Calculated properties

Compound & Space group & Case & Method & Remark & Result \\
\hline
Si(100)-(2×1), with one OH and one H on each dimer, and every OH on the same side of the row, then modified (OH replaced by Cl: 0.8 per nm²) & - & recoil ejection of SiCl from the surface, kick along the outward normal to the group SiCl as a whole, which has 3 Si-Si bonds to the surface and whose Si lies 2.10 Å below the highest atom, 1.18 nm² cell at 0 K, one trajectory after a recoil of 10.16 eV & r2SCAN molecular dynamics & - & F_restoring on SiCl at t = 10.3 fs 3.64 eV/Å; F_restoring on SiCl at t = 19.3 fs 4.67 eV/Å; F_restoring on SiCl at t = 31.3 fs 4.05 eV/Å; F_restoring on SiCl at t = 46.3 fs 2.45 eV/Å; F_restoring on SiCl at t = 62.8 fs 1.84 eV/Å; F_restoring on SiCl at t = 85.3 fs 1.42 eV/Å \\
a single W adatom on two layers of pseudomorphic Ag on Pt(111) & - & - & r2SCAN+rVV10 & this method missed its lab check on metal adatoms; the slab's magnetism may be an artefact; the added element's arrangement is assumed & adatom adsorption energy, E_ads = E(slab+atom) − E(slab) − E(atom) -2.416 eV \\
OH-terminated α-Al2O3(0001) with 15.3 bridging OH per nm² & - & one impact of a neutral 25 eV Ar atom, incident along the normal, aimed at a point 0.1 Å from the highest Al atom, on a line that passes 1.63 Å from H 0.8 Å above the top and 1.67 Å from H 0.8 Å above the top, slab at 0 K & r2SCAN molecular dynamics & one trajectory, not a mean & Ar projectile depth at deepest penetration (from the topmost host atom, positive downward) -0.47 Å; closest-approach distance r_min of the projectile to any aluminum atom 1.64 Å; closest-approach distance r_min of the projectile to any hydrogen atom 1.89 Å; closest-approach distance r_min of the projectile to any oxygen atom 1.93 Å \\
Mo growth on Mo(111) by thermal ALD with sequential exposures to MoO2(acetylacetonate)2 and B2H6 & - & doses: 10 Pa for 2 s then 100 Pa for 10 s, with 5 s purges, acac: acetylacetonate & a mean-field microkinetic model on r2SCAN+rVV10//rev-vdW-DF2 (worse than guessing on published processes) & this model missed its lab check; the precursor already loosens a ligand as it lands; the model has no sink for the precursor's carbon, so any that stays limits growth; saturation is unsure, as dense layers rebuild the surface; no growth of Mo, with solid B6O favoured; that may be false, as this functional puts deposition too far uphill & net Mo loading per cycle at T = 100 °C 0.00 atoms/nm²; net Mo loading per cycle at T = 200 °C 0.00 atoms/nm² \\
IGZO & P2/m & Au_Ga, Ga and Zn ordered in rows, charge -1, spin 1/2, about Cs symmetry, nucleus: Ga with 5 O at 1.91 to 1.97 Å, 3.12 Å from the atom with the most spin & PBEsol on HSE06 geometries & the isotropic part lacks core polarization & Fermi contact term for ⁶⁹Ga -23.1 MHz; ⁶⁹Ga anisotropic hyperfine parameter b (A∥ = a + 2b) 0.80 MHz \\
H scission step SiH2OC(CF3)(CHC(CF3)(O))* → SiHOC(CF3)(CHC(CF3)(O))* + H* on the (100) facet of Rh & - & - & harmonic transition-state theory on optB88-vdW//rev-vdW-DF2 & the same calculation in rev-vdW-DF2 missed its lab check on barriers; the saddle is mainly another motion than the bond's breaking; further bonds break past the saddle & log₁₀ of the forward rate constant kf (s⁻¹) at 200 °C 12.3; log₁₀ of the forward rate constant kf (s⁻¹) at 300 °C 12.3; log₁₀ of the forward rate constant kf (s⁻¹) at 400 °C 12.4; log10 of the reverse rate constant in s⁻¹ at 300 °C, per site at unit coverages 4.5 \\
amorphous Zn2SiO4 & - & reaction Zn-O + NH3 → Zn-NH2 + H-O of one molecule with one Zn-O bond, at one 3.35 Å bond picked for a low transition state, with the attacked Zn bonded to 3 O, and the leaving O to 1 Si and 2 Zn at angles of 65°, 113° and 139° to the bond, with the molecule beside it, before it reacts & r2SCAN+rVV10 & a learned potential made the glass; other bonds change too & net charge on the attacked Zn by Bader partitioning 1.30 e; Bader charge of the leaving oxygen -1.47 e; net Bader charge on the reacting molecule's N -1.28 e; Bader effective charge of the H atom that undergoes transfer 0.50 e \\
MgO(100) (clean surface) & - & surface O atom (bonded to 5 Mg, and to Si of the adsorbate; 0.2 Å above the adsorbate-free surface's top heavy atom) beside intact adsorbed Si(OEt)4, coverage 0.71 per nm² & r2SCAN+rVV10 & - & min. O-Mg bond distance 2.22 Å; O-Mg bond length (max) 2.35 Å; O–Si bond length to the adsorbate 1.67 Å \\
the gas-phase dissociation MnEt(CO)5⁺ → Mn(CO)5⁺ + C2H5 & - & - & ωB97M-V//ωB97X-D3(BJ) & not checked against measurements; the double hybrid and the other functionals disagree & reaction energy for dissociation at 0 K 1.09 eV \\
Ru(0001), with a quarter layer of O in hcp hollows (2×2) & - & band of the antisymmetric C-H stretch of CH3 bonded to N (the lower in wavenumber of 2 such; 2 modes per cell) at the reacting site after the step SiMe3(NMe2) → SiMe3* + NMe2*, 1.0 nm² cell & r2SCAN+rVV10 & such values missed their lab check in r2SCAN+rVV10; the product may have lower forms & lower end of the band's harmonic frequency range 3030 1/cm; position of the band's highest-lying mode in the harmonic approximation 3048 1/cm \\
amorphous indium gallium zinc oxide with an atomic ratio of In:Ga:Zn = 2:3:1 & - & O atom (bonded to 2 In and 1 Ga; 1.71 Å from the defect) at an O vacancy (charge +2; the missing O was bonded to 2 In and 2 Ga; nearest metals Ga at 2.1 Å, In at 2.3 Å, Ga at 2.4 Å, In at 2.7 Å and Ga at 3.3 Å) & HSE06 on r2SCAN geometries & such values missed their lab check; a learned potential made the glass & ¹⁷O C_Q 4.59 MHz \\
amorphous Ga-Zn oxide (Ga:Zn = 1:5) & - & Zn atom (bonded to 5 O; 2.71 Å from the defect) at interstitial H (charge +1; as a hydroxyl; nearest metals Ga at 2.4 Å, Zn at 2.4 Å, Zn at 2.5 Å, Ga at 2.6 Å and Zn at 2.7 Å) & r²SCAN & not checked against measurements; a learned potential made the glass; without the cell's charged background, about 0.2 eV higher per unit of positive charge; with the core hole its sign may differ & Zn 1s XPS binding energy shift (initial-state approximation) referenced to the mean of all Zn sites in the defect-free film -0.20 eV; defect-induced initial-state shift in the Zn 1s binding energy of the same atom 0.17 eV \\
4H-silicon carbide & - & Be_Si–Mg_Si, in its lowest form at each charge & HSE & the spin is unsure; it may have changed its form; not checked against measurements & formation energy at +2% (001) biaxial strain relative to the unstrained crystal, charge state -2, Fermi level at the valence band maximum -463 meV \\
amorphous In-Ga-Zn oxide (In:Ga:Zn = 4:1:1) & - & In atom (bonded to 6 O; 3.82 Å from the defect) at an O vacancy (charge +2; the missing O was bonded to 2 In, 1 Ga and 1 Zn; nearest metals Zn at 2.2 Å, Ga at 2.3 Å, In at 2.5 Å, In at 2.5 Å and Ga at 3.2 Å) & LAK on r2SCAN geometries & such values missed their lab check, which had only other elements; a learned potential made the glass; includes a lasting rearrangement of the glass & ¹¹⁵In NMR quadrupolar coupling parameter C_Q 149 MHz \\
amorphous As2Se3 & - & reaction As-Se + NH3 → As-NH2 + H-Se of one molecule with one As-Se bond, at one 2.43 Å bond picked for a low transition state and for a low product, with the attacked As bonded to 3 Se, and the leaving Se to 2 As at an angle of 91° to the bond & r2SCAN+rVV10 & this method missed its lab check on reaction energies; a learned potential made the glass & ΔrG at 25 °C and gas partial pressures of 1 bar each 0.79 eV; ΔrG at 400 °C and gas partial pressures of 1 bar each 1.34 eV; ΔrG at 900 °C and gas partial pressures of 1 bar each 2.01 eV \\
aqueous oxidation of the Si-B bond of SiH2(OH)-BH3⁻ (a cluster model of boron-doped silicon) by H2SO5 & - & 3 further explicit waters, etchant at 1 mol/L, its parts already together, multistep oxidation & ωB97M-V/SMD//B3LYP-D4 & this method missed its lab check; probably too high, as this functional overestimates saddles with a long O-O bond & Gibbs energy of the fourth transition state relative to the separated reactants (B-O forms, Si-B breaks, O-O breaks and 2 H transfers, 25 °C) 62.7 kJ/mol \\